compound & system & functional & remark & result \\
\hline
surface reaction NH$_3$_ads + Cl_ads → NH$_2$_ads + HCl_ads on Al-terminated Al$_3$Ti(110) & - & rev-vdW-DF2 & not checked against measurements & reaction energy at infinite separation of the adsorbed species 0.94 eV \\
reaction Al(C2H5)2(Cp)* → Al(C2H5)2* + (Cp)* on Al/Sc-terminated Al3Sc(111) & - & RPBE//rev-vdW-DF2 & this method puts whole depositions too far uphill & reaction energy at infinite separation of the adsorbed species -1.45 eV \\
reaction Ir(C2H4)2(Cp)* + O* → Ir(cyclo[CCHCHCHCH])(C2H4)2* + OH* on Ir(211) & - & r²SCAN+rVV10//rev-vdW-DF2 & this method puts whole depositions too far uphill & reaction energy at infinite separation of the adsorbed species -1.88 eV \\
Ru(0001) clean surface & reaction MoO2Cl2 → MoOCl2* + O* (dissociative adsorption), lateral cell area of 1.01 nm² & r²SCAN+rVV10 & not checked against measurements; other bonds change too & reaction energy ΔE, separated reactants → product -3.71 eV \\
clean Mo(110) surface & reaction [C5H13O2Si]* + Hf(NMe2)4 → NMe2* + [C5H13O2Si]Hf(NMe2)3* (Hf(NMe2)4 = tetrakis(dimethylamido)hafnium) at a full inhibitor layer of trimethoxy(propyl)silane (bound by Si(nPr)(OMe)3 → SiC5H13O2* + CH2O* + ½ H2; 2.0 per nm²), slab cell with a surface area of 1.54 nm² & optB88-vdW//r²SCAN+rVV10 & not checked against measurements; a product has no bond to the surface, and might desorb; other bonds change too & reaction energy before product desorption, relative to the separated reactants -0.07 eV \\
wurtzite CoO(0001) with 5.7 bridging OH per nm² (a model of cobalt's native oxide) & reaction [C6H5N]H* + HfCl4 → [C6H5N]HfCl3* + HCl at a full inhibitor layer of aniline (bound by aniline + OH* → C6H6N* + H2O; 3.6 per nm²), 1.40 nm² cell & optB88-vdW//r²SCAN+rVV10 & not checked against measurements; other bonds change too; this method nearly closes the oxide's gap & reaction energy between isolated reactants and isolated products 1.55 eV \\
Si$_{0.5}$Ge$_{0.5}$(100)(2×1) with one Cl per dimer atom & etch step (*Ge)(*Si)SiCl2 → the surface without it + SiCl2(g) (SiCl2 leaving; once the site has reacted with 1 Cl2), A = 1.22 nm² per surface cell & rev-vdW-DF2//r²SCAN+rVV10 & r2SCAN+rVV10 missed its lab check on desorption; includes the strain of a crowded layer; one random arrangement of the alloy & reaction energy with the separated products as the final state 1.46 eV; product desorption energy 0.27 eV \\
the reaction Al(C2H5)3Cl* + Ta(CH3)3Cl* → Ta(C2H5)(CH3)3Cl* + Al(C2H5)2Cl* on Al-terminated Al3Ta(110) & - & optB88-vdW//rev-vdW-DF2 & this method puts whole depositions too far uphill & reaction energy at infinite separation of the adsorbed species 0.41 eV \\
amorphous Si3N4 with 4.3 NH2 and 4.3 NH per nm² & reaction [C5H7O2]* + Ru(dmbd)(CO)3 → [C5H7O2]Ru(dmbd)(CO)2* + CO (Ru(dmbd)(CO)3 = tricarbonyl(2,3-dimethylbutadiene)ruthenium) at a full inhibitor layer of acetylacetone (enol) (bound by Hacac + NH2* → C5H7O2* + NH3; 3.4 per nm²), less one molecule per cell,, 1.16 nm² cell & rev-vdW-DF2//r²SCAN+rVV10 & not checked against measurements; its edge-sharing tetrahedra may be unusually reactive; one patch of a glass that a learned potential made; the slab has a lower form & reaction energy before product desorption, relative to the separated reactants 0.67 eV; reaction energy between isolated reactants and isolated products 0.82 eV \\
bare InN(11-20) surface & reaction Ge (adatom) + In (top layer) → Ge (top layer) + In (adatom) (an adatom's exchange into the top layer), lateral cell area of 1.40 nm² & RPBE//r²SCAN+rVV10 & not checked against measurements & reaction energy, E(products) − E(reactants) -1.31 eV \\
BH* dissociation to B* and H* on the Rh(211) surface & - & RPBE//rev-vdW-DF2 & not checked against measurements & reaction energy at infinite separation of the adsorbed species -0.27 eV \\
clean Si(001)-2×1, strained by −1.5% in its plane & reaction In (adatom) + Si (top layer) → In (top layer) + Si (adatom) (an adatom's exchange into the top layer), 2.29 nm² cell & rev-vdW-DF2//r²SCAN+rVV10 & not checked against measurements & reaction energy, E(products) − E(reactants) 1.02 eV \\
*H$_2$O → *OH + *H over Pt(111) & - & optB88-vdW//rev-vdW-DF2 & not checked against measurements & reaction energy at infinite separation of the adsorbed species 0.66 eV \\
amorphous Si$_2$N$_2$O (1.7 NH$_2$/nm², 3.4 OH/nm², 3.4 NH/nm²) & reaction O-H* + HfCp(NMe2)3 → O-Hf(NMe2)3* + CpH (HfCp(NMe2)3 = (cyclopentadienyl)tris(dimethylamido)hafnium), slab cell with a surface area of 1.18 nm² & optB88-vdW//r²SCAN+rVV10 & not checked against measurements; its edge-sharing tetrahedra may be unusually reactive; one patch of a glass that a learned potential made; the gaseous product is hardly bound there; the slab has a lower form & reaction energy before product desorption, relative to the separated reactants -0.80 eV \\
scission of surface-bound HF into adsorbed F and H on the Si-terminated (011) plane of PtSi (Miller indices referred to axes with b < a < c) & - & rev-vdW-DF2 & not checked against measurements & reaction energy at infinite separation of the adsorbed species -2.21 eV \\
F-covered monoclinic HfO$_2$(-111), 18.3 F atoms/nm² & ligand transfer F* + BBr3 → Br* + BFBr2, which hands Br to a top Hf atom (originally bonded to 5 F and 3 O), A = 1.31 nm² per surface cell & r²SCAN+rVV10 & not checked against measurements; a surface atom is also pulled from its site; the starting site has a lower form; the surface is metastable, as it has a lower form & energy of reaction from the isolated reactants to the adsorbed products, without desorption -0.14 eV \\
Si$_{27}$C$_{18}$O$_{45}$H$_{54}$ model of organosilicate glass (SiCOH) with a methyl-to-silicon ratio of 2:3 & reaction Si-CH3 + H2 → Si-H + CH4 of one molecule with one Si-CH3 bond, scission of one 1.83 Å bond chosen for its low-lying transition state, with 3 O and 1 C around the attacked silicon and 3 H and 1 Si around the leaving carbon, whose other bonds lie 110°, 111° and 113° from it & r²SCAN+rVV10 & this method missed its lab check on reaction energies; the glass is a bond-switching model & overall reaction energy from the separated molecule and glass to the reacted glass and gaseous by-product (negative if exothermic) -0.05 eV \\
the reaction CH2NH* → CH2* + NH* on Ni-terminated δ-Ni2Si(100) (axes b < a < c) & - & r²SCAN+rVV10//rev-vdW-DF2 & not checked against measurements & reaction energy at infinite separation of the adsorbed species 0.20 eV \\
a-SiO$_2$ with 4.1 OH/nm² & reaction O-H* + O-SiHCl2* → (O)2SiHCl* + HCl (later ligand exchange; following O-H* + SiHCl3 → O-SiHCl2* + HCl; the grafted Si is bonded to one O of the surface), lateral cell area of 1.45 nm² & r²SCAN+rVV10 & not checked against measurements; one patch of a glass that a learned potential made & energy change of reaction, final state = separated products 0.32 eV; reaction energy to the adsorbed products, before desorption -0.06 eV; desorption energy of the gaseous product 0.38 eV \\
surface reaction Ir(CH$_2$CHCH$_2$)(CO)$_3$* → Ir(CH$_2$CHCH)(CO)$_3$* + H* on the Si-terminated IrSi(011) surface (axes b < a < c) & - & RPBE//rev-vdW-DF2 & this method puts whole depositions too far uphill & reaction energy at infinite separation of the adsorbed species 0.42 eV \\
I atom transfer from adsorbed SiF$_2$I$_2$ to the Si-terminated CoSi$_2$(111) surface, leaving SiF$_2$I* & - & rev-vdW-DF2 & not checked against measurements & reaction energy at infinite separation of the adsorbed species -1.38 eV \\
the reaction Ta(NH2)Cl4* → Ta(HCl)(NH)Cl3* on N-terminated ε-TaN(10-11) & - & r²SCAN+rVV10//rev-vdW-DF2 & this method puts whole depositions too far uphill; a bond is so stretched that an adsorbate may be little more than its pieces & reaction energy at infinite separation of the adsorbed species 1.40 eV \\
Si(100)-(2×1) slab fully F-capped at the dimers, one F per dimer atom & etch step (*Si)2SiF2 → the surface without it + SiF2(g) (SiF2 leaving; once the site has reacted with 1 F2), A = 1.18 nm² per surface cell & r²SCAN+rVV10 & not checked against measurements & reaction energy to the adsorbed products, before desorption 2.82 eV \\
the reaction N(CH3)3* → CH3N(CH2)CH3* + H* on Al-terminated θ-CuAl2(001) & - & rev-vdW-DF2 & not checked against measurements & reaction energy at infinite separation of the adsorbed species 0.21 eV \\